Simulation summary

r2SCAN+rVV10 gives the reaction O-H* + HfBr4 → O-HfBr3* + HBr (first ligand exchange) on hydroxylated α-cristobalite SiO2(101) with 4.9 single silanols per nm² (A = 1.63 nm² per surface cell) a d(Hf-O) of the new bond, product of 1.91 Å.